At the r²SCAN with HSE06 band edges level, substitutional tungsten on the tantalum site in alumotantite (AlTaO₄) (in the growth that favours it most) shows a defect formation energy of the +1 charge state for EF at the valence band edge of -2.92 eV, a defect formation energy of the 0 charge state for EF at the valence band edge of 0.80 eV, a defect formation energy of the -1 charge state for EF at the valence band edge of 4.92 eV and a defect formation energy of the -2 charge state for EF at the valence band edge of 9.63 eV.